{"formula": "OH-terminated m-HfO2(001) (7.6 bridging OH nm⁻²)", "case": "surface O atom (bonded to 2 Hf, and to Si of the adsorbate; level with the adsorbate-free surface's top heavy atom) beside the adsorbed product of the step O-H* + SiMe3(NMe2) → O-SiMe3* + HNMe2, at a coverage of 0.95/nm²", "xc": "r²SCAN on r²SCAN+rVV10 geometries", "remark": "the product may have lower forms", "ground-state QTAIM charge of O [e]": -1.49, "Bader charge on core-ionised O, counting the hole's positive charge [e]": -0.89}
{"formula": "gas-phase reaction Mo(CO)5(PH3) → Mo(CO)5 + PH3", "xc": "a collision-limit estimate on PBE0-D3(BJ)", "remark": "not checked against measurements", "log10 of an upper bound on the high-pressure rate constant in s⁻¹ at 200 °C": 0.4, "log10 of an upper bound on the high-pressure rate constant in s⁻¹ at 300 °C": 3.3, "log10 of an upper bound on the high-pressure rate constant in s⁻¹ at 400 °C": 5.2}